formula, case, functional, remark, result
"polar orthorhombic (space group No. 29) HfO2 with Ca on 3.12% of cation sites, compensating V_O on 1.56% and uncompensated V_O on 1.56% of O sites", "cell and ions relaxed to zero stress, single Hf31CaO62 SQS cell", r2SCAN+rVV10, -, density 10.269 g/cm³; effective polar phonon frequency 309 cm-1
Si(100)-2×1 saturated with one NH2 and one H per dimer (NH2 groups aligned on one side of the row), "band of the rock of NH2 bonded to Si (4 modes per cell) at the reacting site before the step N-H* + HfCl4 → N-HfCl3* + HCl, slab model with a cell area of 1.2 nm²", r2SCAN+rVV10, not checked against measurements, "infrared intensity (per cell, field normal to the surface) 0.0 km/mol"
"fluorinated α-Al2O3(0001), with 15.3 F per nm²", "reaction Al(SCH3)* + F* + CH3SH(g) → Al(SCH3)2* + HF(g) at a top Al atom (originally bonded to 3 O and 3 F), 1.37 nm² cell", rev-vdW-DF2//r2SCAN+rVV10, not checked against measurements; a state may be metastable, reaction energy of the ligand's uptake 1.89 eV
gallium nitride (GaN), "complex of a calcium substitutional on gallium and a manganese substitutional on gallium (Ca_Ga–Mn_Ga), charge +1, spin 1, about Cs symmetry, nucleus: Ca with 4 N at 2.21 to 2.29 Å, part of the defect, 3.18 Å from the atom with the most spin", hybrid DFT (HSE06), -, quadrupole coupling eQVzz/h of ⁴³Ca -2.14 MHz; field-gradient asymmetry η 0.03; net spin on the atom (in its Voronoi cell) 0.004 electrons; net s spin on the atom (in its PAW sphere) 0.002 electrons; net d spin on the atom (in its PAW sphere) 0.002 electrons